Calculated properties

r²SCAN+SOC run on Mg4ReN5 in I4 finished: valence-band spin-splitting energy = 5 meV, spin splitting of the conduction band = 140 meV
r²SCAN+SOC run on CuAsSe2 in Pna2_1 finished: valence-band spin-splitting energy = 17 meV, spin splitting of the conduction band = 2 meV